PET-MAD-S 1.6 (machine-learned potential) predicts that Zr2N2O [I4/mmm] (at 1.5 GPa) has a lowest Γ-point phonon frequency excluding acoustic modes (imaginary reported as negative) of 151.7 cm^-1.
PBE predicts that anatase hafnium oxide has a lowest Γ-point phonon frequency excluding acoustic modes (imaginary reported as negative) of 114.0 cm^-1 and a ⟨ε∞⟩ of 4.080. In the lab, HfO2 (phase not stated) shows an electronic permittivity of 4 (refractive index squared).
PBE+D3(BJ) gives ScSbSe2Te [R3m, rhombohedral] a lowest Γ-point phonon frequency excluding acoustic modes (imaginary reported as negative) of 51.83 cm^-1.
PET-MAD-S 1.6 (machine-learned potential) gives W4BS [I-4m2, tetragonal] a lowest Γ-point phonon frequency excluding acoustic modes (imaginary reported as negative) of -97.11 cm^-1.
PBE gives InAlSb2 [R3m, rhombohedral] (sheared by +6.75% between the [1-100] and [0001] axes) a lowest Γ-point phonon frequency excluding acoustic modes (imaginary reported as negative) of 38.99 cm^-1.
MACE-MPA-0 (machine-learned potential) predicts that Hf3V2 [P3m1, trigonal] has a lowest Γ-point phonon frequency excluding acoustic modes (imaginary reported as negative) of -26.92 cm^-1.
r2SCAN gives HfCo2 [Fd-3m, cubic] (at p = 9 GPa) a lowest Γ-point phonon frequency excluding acoustic modes (imaginary reported as negative) of 122.8 cm^-1.
PBEsol gives MgGa2GeN4 [I-4, tetragonal] ((110) in-plane biaxial strain of +3%) a lowest Γ-point phonon frequency excluding acoustic modes (imaginary reported as negative) of 193.1 cm^-1 and a ⟨ε∞⟩ of 5.956.